With DFT-PBE, we obtain for InGaP2 in R3m (-2% biaxial strain in the (0001) plane) a strain along the (0001) plane normal of 0.994 %. Calculations on HfTa4W2C7 in R3m (+1.5% biaxial strain in the (0001) plane) with DFT-r2SCAN yield a strain along the (0001) plane normal of -1.259 %. Calculations on GaB4N3P2 in R3m, rhombohedral (+2% (0001) biaxial strain) with DFT-PBEsol yield a strain along the (0001) plane normal of -0.524 %. Calculations on WSnS4 in P-6m2 (+2.4% biaxial strain in the (0001) plane) with PBE+D3(BJ) yield a strain along the (0001) plane normal of -0.858 %. Calculations on ordered In0.5Ga1.5O3 in R3, rhombohedral (+2% (0001) biaxial strain) with DFT (LDA) yield a strain along the (0001) plane normal of -1.666 %. With DFT-PBEsol, we obtain for ordered In0.75Ga0.25N in P3m1, trigonal (+0.5% (0001) biaxial strain) a strain along the (0001) plane normal of -0.347 %. With DFT-r2SCAN, we obtain for CaIn2 in P6_3/mmc, hexagonal (-2.4% (0001) biaxial strain) a strain along the (0001) plane normal of 1.215 %. Calculations on Bi2RuFeO6 in R3 (-4.5% biaxial strain in the (0001) plane) with DFT-PBE yield a strain along the (0001) plane normal of 7.286 %.